Computed values

Li₄Cd₂SiGeO₈ (C2, monoclinic) was studied in DFT-LDA (remark: doubtful: it includes the strain energy of another functional's geometry), where its mixing enthalpy with respect to C2221 Li₂CdGeO₄ and C2221 Li₂CdSiO₄ equals 0.777 meV atom⁻¹.